DFT results

Formula	Symmetry	Method	Field gradient Vzz (Ta) [×10²¹ V/m²]	Field gradient's asymmetry (Ta)	Quadrupole coupling size (Ta) [MHz]	Highest NQR line (Ta) [MHz]	Field gradient Vzz (I) [×10²¹ V/m²]	Field gradient's asymmetry (I)
K3TaI2Cl6	No. 12	r2SCAN+rVV10	-7.89	0.43	605	127	9.25	0.03